Calculations on CCHCCHC adsorbed on Ru(10-11) with rev-vdW-DF2 yield a net atoms-in-molecules (AIM) charge of the adsorbate of -1.41 e, a ΔΦ_ads at an area of 0.93 nm² per adsorbate of -0.41 eV and a highest harmonic vibrational frequency of the adsorbate of 2995 cm^-1.